Computed values

TiSiO4 (I-4m2), neutral Si-on-Ti antisite, under -1.5% of biaxial strain in the (001) plane (on the ordered crystal's own axes), 24-atom cell, from the pure elements | PET-OMat-S (machine-learned potential) | ΔEf: 1.07 eV
In₃Al₃PAs₅ (Pmm2), As_In⁰ center (site 2 of 3), 24-atom cell, from the pure elements | SevenNet-0+D3(BJ) (machine-learned potential) | ΔEf: 1.02 eV
ZrNbC₂ (R3̄m), V_Zr⁰ center, 28-atom cell, from the pure elements | LAK (remark: doubtful: it includes the strain energy of another functional's geometry) | ΔEf: 6.10 eV
LiTi₃S₆ (P3̄m1), V_S⁰ center (site 3 of 3), 40-atom cell, from the pure elements | PET-OMAD-S (machine-learned potential) (remark: doubtful: it includes the strain energy of another functional's geometry) | ΔEf: 3.40 eV
Al2SeS, neutral S vacancy in a sheet, 36-atom cell, from the pure elements | PET-OMat-S+D3(BJ) (machine-learned potential) | ΔEf: 3.87 eV
MgCdZn₄O₆ (R3), Cuᵢ⁰ center, 24-atom cell, from the pure elements | r²SCAN (remark: doubtful: it includes the strain energy of another functional's geometry) | ΔEf: 4.15 eV
cubic BAs, Asᵢ⁰ center, 32-atom cell, As-rich | MACE-MPA-0 (machine-learned potential) (remark: doubtful) | ΔEf: 5.80 eV
Ta₂W (P4/mmm), V_W⁰ center, 24-atom cell, W-rich | GGA-PBE | ΔEf: 3.03 eV
LiAlO2 (P41212), neutral H interstitial, 32-atom cell, from the pure elements | GGA-PBEsol | ΔEf: 3.25 eV
MoTaS₄ (P6̄m2), V_S⁰ center (next to 3 Ta), 24-atom cell, from the pure elements | LDA (remark: doubtful: it includes the strain energy of another functional's geometry) | ΔEf: 3.30 eV
monoclinic HfO2 (P21/c), neutral Hf vacancy, 24-atom cell, Hf-rich | GGA-PBEsol (remark: doubtful: it includes the strain energy of another functional's geometry) | ΔEf: 16.76 eV
alpha-ThSi2-type LaSi2 (I41/amd), neutral La vacancy, 30-atom cell, La-rich | r²SCAN | ΔEf: 3.77 eV
W₂Mo₂SSe₇ (P3m1), W_Mo⁰ center (site 2 of 2), 36-atom cell, from the pure elements | rSCAN (remark: doubtful: it includes the strain energy of another functional's geometry) | ΔEf: 0.41 eV
Co₄GeSi₃ (R3), V_Co⁰ center (next to 6 Co, 1 Ge and 6 Si), 32-atom cell, from the pure elements | WC (remark: doubtful: it includes the strain energy of another functional's geometry) | ΔEf: 1.35 eV
Mg3Zn2O5 (R-3m), neutral O vacancy (next to 6 Mg), 40-atom cell, from the pure elements | MACE-MPA-0 (machine-learned potential) | ΔEf: 7.14 eV
TaWTe₄ (P6̄m2), V_W⁰ center, 24-atom cell, from the pure elements | rev-vdW-DF2 | ΔEf: 2.26 eV
Cd₄Mg₂S₅Te (P3m1), V_Te⁰ center, 48-atom cell, from the pure elements | SevenNet-l3i5 (machine-learned potential) | ΔEf: 2.32 eV
CuBiSCl2 (Cmcm), neutral Bi-on-S antisite, 30-atom cell, from the pure elements | PBEsol+D3(BJ) (remark: doubtful: it includes the strain energy of another functional's geometry) | ΔEf: 1.95 eV
TiNbRu4Al2 (R-3m), neutral Ru-on-Nb antisite, 32-atom cell, from the pure elements | MACE-MPA-0 (machine-learned potential) | ΔEf: 1.95 eV
Pb₂TiHfO₆ (Pmm2), Oᵢ⁰ center, 30-atom cell, from the pure elements | GGA-PBE (remark: doubtful: it includes the strain energy of another functional's geometry) | ΔEf: 1.63 eV
SnCuPF (P4/mmm), Sn_Cu⁰ center, 32-atom cell, from the pure elements | r²SCAN (remark: doubtful: it includes the strain energy of another functional's geometry) | ΔEf: 0.70 eV
Al₃PAs₂ (P3m1), P_Al⁰ center (next to 1 As and 3 P), under +1.2% of biaxial strain in the (0001) plane ({111} on the underlying cubic axes), 24-atom cell, from the pure elements | LAK (remark: doubtful: it includes the strain energy of another functional's geometry) | ΔEf: 3.46 eV
TiAl₄ (Immm), Al_Ti⁰ center, 35-atom cell, Al-rich | GGA-PBE | ΔEf: -0.22 eV
A15 Nb₃Pb (Pm3̄n), V_Pb⁰ center, 32-atom cell, Pb-rich | SCAN (remark: doubtful: it includes the strain energy of another functional's geometry) | ΔEf: 4.10 eV
Zr₅C₂N₃ (R3̄m), C_N⁰ center (site 2 of 2), 40-atom cell, from the pure elements | PET-OMat-S (machine-learned potential) | ΔEf: 1.61 eV
GaP, Gaᵢ⁰ center, 32-atom cell, Ga-rich | PET-OMat-S (machine-learned potential) | ΔEf: 3.30 eV
GaAlAs₂ (Cm), V_As⁰ center (site 2 of 6), 36-atom cell, from the pure elements | SCAN (remark: doubtful: it includes the strain energy of another functional's geometry) | ΔEf: 4.09 eV
Ti2AlN (P63/mmc), neutral N vacancy, 32-atom cell, from the pure elements | GGA-PBEsol | ΔEf: 5.06 eV
MoTaTe₄ (P6̄m2), Mo_Ta⁰ center, 24-atom cell, from the pure elements | GGA-PBEsol (remark: doubtful: it includes the strain energy of another functional's geometry) | ΔEf: 0.14 eV
HfZr₃O₈ (Amm2), Hf_Zr⁰ center (site 1 of 2), 24-atom cell, from the pure elements | MACE-MPA-0 (machine-learned potential) | ΔEf: -0.60 eV
GeSi3O8 (Cmmm), neutral Si vacancy (site 1 of 2), 24-atom cell, from the pure elements | GGA-PBE | ΔEf: 13.44 eV
GaAlAsSb (Pm), Al_Sb⁰ center (site 2 of 2), 32-atom cell, from the pure elements | GGA-PBEsol | ΔEf: 1.88 eV